r2SCAN+rVV10 gives C5H6N6S4 (P-1) an elastic tensor component C11 of 26.7 GPa, an elastic tensor component C12 of 12.2 GPa, an elastic tensor component C13 of 15.4 GPa, an elastic tensor component C22 of 19.3 GPa, an elastic tensor component C23 of 5.0 GPa and an elastic tensor component C33 of 38.9 GPa.

r2SCAN predicts that Sc4Sb3S (Cmmm) has an elastic tensor component C44 of 36.3 GPa, an elastic tensor component C55 of 69.6 GPa and an elastic tensor component C66 of 34.8 GPa.

r2SCAN gives Pr2Mo2C3 (P21/c) an elastic tensor component C46 of 8.7 GPa.

r2SCAN predicts that Sc6RuPd5 (Cmmm, No. 65) has an elastic tensor component C11 of 186 GPa, an elastic tensor component C12 of 87.8 GPa, an elastic tensor component C13 of 107 GPa, an elastic tensor component C22 of 185 GPa, an elastic tensor component C23 of 108 GPa and an elastic tensor component C33 of 163 GPa.

r2SCAN gives La2Zn2Sn (Cmmm, No. 65) an elastic tensor component C11 of 113 GPa, an elastic tensor component C12 of 32.1 GPa, an elastic tensor component C13 of 51.5 GPa, an elastic tensor component C22 of 118 GPa, an elastic tensor component C23 of 36.7 GPa and an elastic tensor component C33 of 84.3 GPa.

r2SCAN predicts that La2WN3 (Immm, No. 71) has an elastic tensor component C44 of 91.4 GPa, an elastic tensor component C55 of 61.1 GPa and an elastic tensor component C66 of 75.3 GPa.

r2SCAN gives Zr3BTe (Cmcm, No. 63) an elastic tensor component C44 of 64.0 GPa, an elastic tensor component C55 of 89.1 GPa and an elastic tensor component C66 of 105 GPa.

r2SCAN+rVV10 predicts that CuAu2F8 (P-1, No. 2) has an elastic tensor component C44 of 8.6 GPa, an elastic tensor component C55 of 33.9 GPa, an elastic tensor component C66 of 10.1 GPa, an elastic tensor component C14 of 9.5 GPa, an elastic tensor component C15 of -4.3 GPa and an elastic tensor component C16 of 1.6 GPa.